Computed values

Formula & Space group & Method & Result \\
\hline
MgGaAlSe4 & I-4 & r2SCAN+U, scaled to measurement & r²SCAN+U emission energy Eem of Mn²⁺ 2.22 eV \\
Sc5SiS4 & I4/m & r2SCAN+rVV10 & volume 18.1 A^3/atom \\
Ba3P4 & Fdd2, no. 43 & QSGW with the vertex & vertex-corrected QSGW band gap 1.39 eV; Eg^dir (QSGW + vertex) 1.39 eV \\
Ca4Au3Bi & I4/mmm, no. 139 & r2SCAN+rVV10 & shear modulus G 26 GPa; Young's modulus E 66 GPa \\